Computed values

Compound	Symmetry	Theory	R(450 nm) [%]	R(550 nm) [%]	R(633 nm) [%]	R(650 nm) [%]
Au4Pd	C2/m	r2SCAN meta-GGA	53	59	62	62
Au2Lu	I4/mmm	r2SCAN meta-GGA	40	58	55	54
InCu2	Fd-3m	r2SCAN meta-GGA	71	69	73	75
NiFe	Fd-3m	r2SCAN meta-GGA	61	62	60	60
YPt6Sn	P4/mmm	r2SCAN meta-GGA	63	55	57	57
C14 Mg2Ho	-	r2SCAN meta-GGA	55	47	51	54
Ga5Ag2Ba	Immm	r2SCAN meta-GGA	67	67	67	67
Ru4Hf3Mg	P4/mmm	r2SCAN meta-GGA	45	47	50	49